{"formula": "tetragonal Na2FrAsO4", "sg": "I-42m, no. 121", "xc": "PET-MAD-S 1.6 (machine-learned potential)", "B0 [GPa]": 42}
{"formula": "tetragonal TlCs4Cl5", "sg": "I4, no. 79", "xc": "LDA", "B0 [GPa]": 20}
{"formula": "rhombohedral Y2GeC", "sg": "R-3m, no. 166", "xc": "PET-OMat-S (machine-learned potential)", "B0 [GPa]": 78}
{"formula": "orthorhombic W2Ti2C3", "sg": "Imm2, no. 44", "xc": "PET-OMat-S (machine-learned potential)", "B0 [GPa]": 269}
{"formula": "ZrCdIn2", "sg": "P4/mmm", "xc": "MACE-MPA-0 (machine-learned potential)", "B0 [GPa]": 80}
{"formula": "rhombohedral NiCo3NbTa", "sg": "R3m, no. 160", "xc": "SevenNet-l3i5 (machine-learned potential)", "B0 [GPa]": 237}
{"formula": "monoclinic ordered Sr0.5Ca0.5Bi2O4", "sg": "Cm, no. 8", "xc": "HSE06+D3(BJ)", "B0 [GPa]": 36}
{"formula": "monoclinic Zn4YLa3Ca4", "sg": "Cm, no. 8", "xc": "PBEsol", "remark": "doubtful: it relaxed to a cell whose proportions differ from the given one's by over 8%", "B0 [GPa]": 33}
{"formula": "tetragonal AuNbHf2", "sg": "P4/mmm, no. 123", "xc": "PBEsol", "B0 [GPa]": 148}
{"formula": "monoclinic Ag4PdCu", "sg": "C2/m, no. 12", "xc": "PET-MAD-S 1.6 (machine-learned potential)", "B0 [GPa]": 103}
{"formula": "hexagonal ordered Ti3In0.5Ga0.5", "sg": "P-6m2, no. 187", "xc": "MACE-MPA-0 (machine-learned potential)", "B0 [GPa]": 119}
{"formula": "rhombohedral Cu2CoCa", "sg": "R3m, no. 160", "xc": "PBEsol", "B0 [GPa]": 72}
{"formula": "orthorhombic ordered KTlSe0.5S1.5", "sg": "Fmm2, no. 42", "xc": "PET-OMAD-S (machine-learned potential)", "B0 [GPa]": 23}
{"formula": "monoclinic SnCdNa2S3Se", "sg": "Cm, no. 8", "xc": "PBEsol", "B0 [GPa]": 34}
{"formula": "trigonal NbSi3C4", "sg": "P3m1, no. 156", "xc": "PBEsol", "B0 [GPa]": 212}
{"formula": "tetragonal ordered Sc0.2Ga0.8N", "sg": "I4/m, no. 87", "xc": "PET-MAD-S 1.6 (machine-learned potential)", "B0 [GPa]": 239}
{"formula": "cubic Co3VTe4", "sg": "P-43m, no. 215", "xc": "PET-OMat-S (machine-learned potential)", "B0 [GPa]": 32}
{"formula": "tetragonal ordered Rb0.5K1.5O", "sg": "P-4m2, no. 115", "xc": "PBEsol", "B0 [GPa]": 30}
{"formula": "trigonal CdAgLaP2", "sg": "P3m1, no. 156", "xc": "PBEsol", "B0 [GPa]": 83}
{"formula": "tetragonal Al3Ni4Hf", "sg": "P4/mmm, no. 123", "xc": "PET-OMat-S (machine-learned potential)", "B0 [GPa]": 157}
{"formula": "InNiBi", "sg": "F-43m", "xc": "PET-OMAD-S (machine-learned potential)", "B0 [GPa]": 82}
{"formula": "WMo2Ni", "sg": "I4/mmm", "xc": "PBEsol", "B0 [GPa]": 267}
{"formula": "monoclinic Pt8RuFe3", "sg": "C2/m, no. 12", "xc": "PBEsol", "remark": "not the ground state", "B0 [GPa]": 259}
{"formula": "orthorhombic GaIn2Ca3", "sg": "Cmmm, no. 65", "xc": "PBEsol", "B0 [GPa]": 39}